Calculated properties

In2GaSb3 [No. 8]; MACE-MPA-0 (machine-learned potential); bulk modulus: 43 GPa
VNbCO [No. 160]; LDA; density of states within about 0.2 eV of the Fermi level: 0.419 states/eV per atom; mean Fermi velocity: 4.718 10⁵ m/s
AuInSn2 [P4mm], +0.5% biaxial strain in the (001) plane; PBEsol (remark: doubtful: the k-mesh, or the interpolation on it, may be too coarse); density of states within about 0.2 eV of the Fermi level: 0.451 states/eV per atom; mean Fermi velocity: 8.080 10⁵ m/s
Se [No. 221], initialized in the R-3m phase; LDA; density of states within about 0.2 eV of the Fermi level: 0.468 states/eV per atom; mean Fermi velocity: 16.64 10⁵ m/s; energy relative to the Pm-3m structure: 0.00 meV/atom